Al4PAs3 (Cm), on the lattice of Ga4PAs3 by AM05 → harmonic average of the effective mass of holes over crystal directions 0.245 mₑ
YSc2In2N5 (R-3m), +2% [1-100] uniaxial strain by GGA-PBEsol → harmonic average of the effective mass of holes over crystal directions 0.598 mₑ, strain energy 4.408 meV atom⁻¹, uniaxial stress σ (positive in tension) 5.712 GPa
ordered Na0.5Li0.5I3O8 (P-4), (100) plane strained biaxially by +1.6% by GGA-PBE (remark: doubtful: the cells may differ in a second way, such as a distortion that only some of them made, so their differences needn't come from the stated change) → harmonic average of the effective mass of holes over crystal directions 4.466 mₑ, strain energy -0.689 meV atom⁻¹, avg. in-plane stress (+ = tension) 0.245 GPa
AlInN2 (R-3m) by GGA-PBEsol (remark: doubtful) → harmonic average of the effective mass of holes over crystal directions 0.693 mₑ
Sc3InAl2N6 (P4mm) by rSCAN (remark: doubtful) → harmonic average of the effective mass of holes over crystal directions 0.583 mₑ
Bi2VAsO8 (I-4), (110) plane strained biaxially by +0.8% by GGA-PBEsol (remark: doubtful) → harmonic average of the effective mass of holes over crystal directions 1.150 mₑ
CsScSeTe (Fmmm), lattice fixed to that of CsAlSeTe by GGA-PBE → harmonic average of the effective mass of holes over crystal directions 1.809 mₑ
Li2CuTeS3I (Cm), -1% biaxial strain in the (010) plane by PBE+D3 (remark: doubtful) → harmonic average of the effective mass of holes over crystal directions 0.820 mₑ
ScInYN3 (P-3m1) by LAK → harmonic average of the effective mass of holes over crystal directions 0.462 mₑ
GeSb2SeTe3, 2D sheet, under an in-plane biaxial strain of -1.2% by GGA-PBEsol → harmonic average of the effective mass of holes over crystal directions 0.248 mₑ, strain energy 2.682 meV atom⁻¹, avg. in-plane σ_2D (tension > 0) -1.531 N/m
BaAl2HfO6 (R32) by GGA-PBE → harmonic average of the effective mass of holes over crystal directions 1.072 mₑ
ordered Hf0.5Ti0.5S2 (Pc) by AM05+U → harmonic average of the effective mass of holes over crystal directions 0.309 mₑ
Hf2N2Se (P-3m1) by TPSS → harmonic average of the effective mass of holes over crystal directions 0.385 mₑ
ordered Cd0.75Zn0.25Te0.5Se0.5 (Amm2), -3.6% [001] uniaxial strain by vdW-DF-cx → harmonic average of the effective mass of holes over crystal directions 0.168 mₑ, strain energy 2.397 meV atom⁻¹, uniaxial stress σ (positive in tension) -0.685 GPa
Hf2S3O (P21), (001) biaxial strain, ε_∥ = +2.4%, ε_⊥ = 0 by GGA-PBE → harmonic average of the effective mass of holes over crystal directions 0.585 mₑ, avg. in-plane stress (+ = tension) 4.672 GPa
cubic potassium hexabromostannate (Fm-3m), lattice fixed to that of K2SeBr6 by GGA-PBEsol (remark: doubtful) → harmonic average of the effective mass of holes over crystal directions 0.940 mₑ
ordered Sc0.5In0.25Ga0.25N (Pmm2), (001) plane strained biaxially by -0.5% by GGA-PBE (remark: doubtful) → harmonic average of the effective mass of holes over crystal directions 0.610 mₑ
MgGeCS (Pmm2) by GGA-PBEsol (remark: doubtful) → harmonic average of the effective mass of holes over crystal directions 0.771 mₑ
MgSn3Cd2O6 (P4mm), P = 4.5 GPa by PBE+D3(BJ) (remark: doubtful: the gap is so narrow that the bands may be inverted) → harmonic average of the effective mass of holes over crystal directions 0.693 mₑ
ordered Cd0.5Zn0.5Se0.25S0.25Te0.5 (P3m1) by GGA-PBEsol → harmonic average of the effective mass of holes over crystal directions 0.199 mₑ
TiWO5 (Pmc21), +1.5% shear strain between [001] and [010] by GGA-PBEsol (remark: doubtful: the cell may not be fully relaxed) → harmonic average of the effective mass of holes over crystal directions 1.705 mₑ
YScAlN3 (Imm2) by SCAN → harmonic average of the effective mass of holes over crystal directions 0.431 mₑ
NaSrIn3P4 (P-43m) by PBE+D3(BJ) → harmonic average of the effective mass of holes over crystal directions 0.164 mₑ
HfZrTiO6 (P3m1) by r²SCAN → harmonic average of the effective mass of holes over crystal directions 0.712 mₑ